DFT results

When the neutral selenium vacancy (next to 2 As) in BaAs2Te2Se6 (P-1, no. 2) (33-atom cell, from the pure elements) is calculated with DFT (r2SCAN) (remark: doubtful: it includes the strain energy of another functional's geometry), the defect formation energy is 1.1 eV.

We ran DFT-PBEsol on the neutral lanthanum vacancy (next to 1 La, 12 Ni and 3 Sc) in La3ScNi8 (Cm, no. 8) (36-atom cell, from the pure elements) and found that its defect formation energy is 0.3 eV.

When a neutral copper interstitial in Sc5Cu2 (C2/c, no. 15) (28-atom cell, Cu-rich) is calculated with OFR2 (remark: doubtful: it includes the strain energy of another functional's geometry), the defect formation energy is 0.0 eV.

When a neutral Al-on-Sc antisite in ScAu4Zn2Al (R-3m) (32-atom cell, from the pure elements) is calculated with SOGGA (remark: doubtful: it includes the strain energy of another functional's geometry), the defect formation energy is 1.7 eV.